First-principles data

According to DFT (r2SCAN), a slab model of the (010) surface of PdNiSi2 (~11 Å thick, indexed on the ordered crystal's axes, outermost Si replaced by Sn) has a workfunction of 4.56 eV.
At the DFT (r2SCAN) level, a (100) film of TaWMo (about 8 Å thick (on the ordered crystal's own axes)) shows a workfunction of 4.05 eV.
As measured, HfN (Fm-3m) has a work function of 3.7 eV. At the DFT (PBE) level, the (001) surface of rock-salt HfN (Fm-3m) (11.3 Å film) shows a workfunction of 2.28 eV.
At the DFT (PBE) level, LaB5P (110) (P4mm) (d_slab = 8.9 Å) shows a workfunction of 3.93 eV.
At the DFT (PBEsol) level, a two-dimensional crystal of TiPtSe3Te (remark: doubtful) shows a workfunction of 4.48 eV.
According to rSCAN, WAlN2 (11-20) (P3m1) (d_slab = 4.5 Å) has a workfunction of 3.34 eV.
According to RPBE, a two-dimensional crystal of VSe2 (at an in-plane biaxial strain of +1.5%) (remark: not the ground state) has a workfunction of 4.84 eV.
At the vdW-DF-cx level, a slab model of the (001) surface of MoPt (film thickness ca. 10 Å, Miller–Bravais indices {10-10} in the hexagonal parent, Ge substitution at the outermost Pt positions) shows a workfunction of 4.57 eV.
At the r2SCAN+SOC level, the (110) surface of TaWMo2 (Fm-3m) (4.5 Å film) shows a workfunction of 4.49 eV.
According to DFT (PBE), Ca2Au2Pb (100) (P4/mbm) (d_slab = 11.7 Å) has a workfunction of 2.50 eV.
Experiment gives TaSi2 (P6222) a work function of 4.71 eV (298 K). According to DFT (PBE), C40 TaSi2 (0001) (d_slab = 4.4 Å) has a workfunction of 4.52 eV.
At the DFT-LDA level, the (001) surface of OsO2 (P42/mnm) (11.2 Å film) shows a workfunction of 4.47 eV.
At the AM05 level, Y2Ni2Al (100) (Immm) (d_slab = 6.2 Å) shows a workfunction of 3.02 eV.
In experiments on PtSi (Pnma), the work function is 5.4 eV (300 K). At the DFT (PBEsol) level, orthorhombic PtSi (010) (d_slab = 3.6 Å) shows a workfunction of 5.06 eV.
According to DFT (PBEsol), Fe3Sn (110) (Fm-3m) (d_slab = 8.4 Å) has a workfunction of 4.61 eV.
According to DFT (PBE), a slab model of the (110) surface of SrAg2 (ca. 8 Å thick, outermost silver exchanged for zinc) has a workfunction of 3.13 eV.
According to DFT (PBE), the (11-20) surface of InGaNSb (R3m) (5.8 Å film) (remark: doubtful) has a workfunction of 4.48 eV.
At the PBE+D3(BJ) level, SrGa4 (100) (I4/mmm) (d_slab = 6.6 Å) shows a workfunction of 3.91 eV.
According to r2SCAN+rVV10, a two-dimensional crystal of HfTaTe4 (P2/m) (1L nanosheet) has a workfunction of 4.55 eV.
According to DFT (r2SCAN), Pt4InSb (010) (C2/m) (d_slab = 5.9 Å) has a workfunction of 4.83 eV.
At the DFT-LDA level, Mo3Ag2 (100) (C2/m) (d_slab = 20.4 Å) shows a workfunction of 4.37 eV.
At the DFT (PBEsol) level, Ti2W3 (100) (C2/m) (d_slab = 12.9 Å) shows a workfunction of 4.40 eV.
According to BLYP, Mo2CoS4 (110) (C2/m) (d_slab = 9.2 Å) has a workfunction of 4.64 eV.
According to DFT (PBE), ordered W0.5Mo0.5Si2 (110) (C2/m) (d_slab = 8.9 Å) has a workfunction of 4.96 eV.
At the DFT (PBEsol) level, Ti2CO (10-10) (R-3m) (d_slab = 4.3 Å) shows a workfunction of 4.15 eV.
At the DFT (PBEsol) level, TiNbRu2 (110) (Fm-3m) (d_slab = 6.6 Å) shows a workfunction of 4.59 eV.
At the DFT (r2SCAN) level, the (001) surface of TiMo2Si6 (C222) (13.0 Å film) shows a workfunction of 4.29 eV.
According to WC, rock-salt SnAs (001) (Fm-3m) (d_slab = 8.6 Å) has a workfunction of 4.38 eV.
According to PBE+D3(BJ), a sheet of NbS2 (R-3m) (1 layer) has a workfunction of 5.30 eV.
According to r2SCAN+rVV10, TiNbMo2 (010) (Imm2) (d_slab = 6.6 Å) has a workfunction of 4.67 eV.
According to DFT-LDA, a two-dimensional crystal of Zn3SiSe (P3m1) (2 ML) (remark: doubtful) has a workfunction of 4.83 eV.
According to DFT (PBEsol), B3SbAs2 (010) (Imm2) (d_slab = 10.5 Å) (remark: doubtful) has a workfunction of 4.77 eV.